orthorhombic Pd4VHf5 in Cmmm, #65 by PBEsol => Poisson's ratio (Hill) 0.322, longitudinal acoustic velocity (polycrystalline average) 4.104 km/s, transverse elastic wave velocity in the polycrystal 2.104 km/s, Debye characteristic temperature from elastic data 268.9 K
ScAgZnSn in Pmmm by PBEsol => Poisson's ratio (Hill) 0.292, longitudinal acoustic velocity (polycrystalline average) 4.386 km/s, transverse elastic wave velocity in the polycrystal 2.379 km/s, Debye characteristic temperature from elastic data 298.3 K
NiIn4 in Pm-3m by PBEsol => Poisson's ratio (Hill) 0.353, longitudinal acoustic velocity (polycrystalline average) 3.462 km/s, transverse elastic wave velocity in the polycrystal 1.648 km/s, Debye characteristic temperature from elastic data 191.8 K
MgPd2Al in Fm-3m by r²SCAN => Poisson's ratio (Hill) 0.352, longitudinal acoustic velocity (polycrystalline average) 5.186 km/s, transverse elastic wave velocity in the polycrystal 2.476 km/s, Debye characteristic temperature from elastic data 337.7 K